| compound | symmetry | theory | Fermi-level density of states g(EF) in the presence of SOC [per eV per atom] | E_coh (SOC) [eV per atom] |
|---|---|---|---|---|
| CuIr2Rh3 | P4/mmm | DFT (r2SCAN) | 1.02 | 5.41 |
| Ir2PtZn4 | Cmmm | DFT (r2SCAN) | 0.38 | 3.72 |